Calculated properties

Calculations on Ta<sub>3</sub>Ir<sub>2</sub>NiZnAl<sub>2</sub> (space group Amm2, no. 38) with HSE12s yield a calculated electronic band gap of 0.00 eV.

With HSE06, we obtain for the strontium copper germanide SrCuGe<sub>3</sub> (space group I4mm, no. 107) a cell volume per atom of 20.2 Å^3/atom.